DFT results

1. monoclinic O2Zr (P21/c, #14), pair made of calcium on the zirconium site and nitrogen on the oxygen site, charge +2, spin 1/2, on the O site with 3 Zr at a mean 2.09 Å, about C1 symmetry, nucleus: Zr with 7 O at 2.04 to 2.32 Å, 3.12 Å from the atom with the most spin: DFT-HSE06 quadrupole coupling eQVzz/h of ⁹¹Zr -37.3 MHz, field-gradient asymmetry η 0.39, net spin on the atom (in its Voronoi cell) 0.009 electrons, net s spin on the atom (in its PAW sphere) 0.002 electrons, net p spin on the atom (in its PAW sphere) 0.001 electrons, net d spin on the atom (in its PAW sphere) 0.005 electrons
2. ordered Hf0.5Zr0.5O2 (Pc, #7), pair made of yttrium on the hafnium site and hydrogen in an interstitial position, polar orthorhombic phase, Hf and Zr in alternate (001) planes, charge -1, spin 1/2, about C1 symmetry, nucleus: Zr with 7 O at 2.10 to 2.30 Å and 1 H at 2.57 Å, with the most spin: PBEsol on HSE06 geometries (remark: not checked against measurements; this charge is never the stable one) quadrupole coupling eQVzz/h of ⁹¹Zr 29.0 MHz